Computed values

- CuSb2GaTe5 in P3m1: PBE+D3(BJ) DOS within ~0.2 eV of EF 0.290 states/eV per atom
- ordered W0.5Mo0.5PBr in P-6m2, hexagonal: PBE+D3(BJ) DOS within ~0.2 eV of EF 0.798 states/eV per atom
- TiWN2 in P4/mmm: revTPSS DOS within ~0.2 eV of EF 0.520 states/eV per atom, ⟨vF⟩ 6.189 10⁵ m/s
- ordered Ta0.5Nb0.5WCN in Pmm2, orthorhombic: TPSS DOS within ~0.2 eV of EF 0.131 states/eV per atom
- Ni6GaSi2 in P-62m: RPBE DOS within ~0.2 eV of EF 0.565 states/eV per atom
- Ta3SiC4 in P-43m, cubic, ε_[001] = +3%, uniaxial: DFT-PBEsol DOS within ~0.2 eV of EF 0.551 states/eV per atom, strain energy 5.770 meV per atom, uniaxial tensile stress (negative in compression) 4.946 GPa
- BiSb in Fm-3m, cubic: DFT-PBEsol (remark: doubtful) DOS within ~0.2 eV of EF 0.186 states/eV per atom, ⟨vF⟩ 6.879 10⁵ m/s
- SnGe2TeS2Se3, two-dimensional crystal, lattice fixed to that of SnPt2TeS2Se3: DFT-PBE DOS within ~0.2 eV of EF 0.221 states/eV per atom
- Au: DFT-PBE DOS within ~0.2 eV of EF 0.292 states/eV per atom, ⟨vF⟩ 13.30 10⁵ m/s, Hill-averaged shear modulus GH 19.65 GPa, Young's modulus (Voigt–Reuss–Hill average) 56.30 GPa, second-order elastic constant C11 154.2 GPa, second-order elastic constant C12 131.4 GPa [experiment: shear modulus 27 GPa (fcc), Young's modulus 82.7 GPa (fcc), C11 192.44 GPa (single crystal, 296.5 K), C12 157 GPa (fcc)]
- CaCdGe in P-62m, on the lattice of CaCdSn: AM05 DOS within ~0.2 eV of EF 0.158 states/eV per atom
- ordered YRe2Si0.5Ge0.5C in Amm2, orthorhombic, (001)-plane biaxial strain: +2.4%: DFT-PBEsol DOS within ~0.2 eV of EF 0.525 states/eV per atom
- DyNiSb in F-43m, cubic: DFT-PBEsol DOS within ~0.2 eV of EF 4.892 states/eV per atom, ⟨vF⟩ 0.236 10⁵ m/s, DOS spin polarization near EF -98.84 %, maximum atom-resolved spin moment 4.829 μB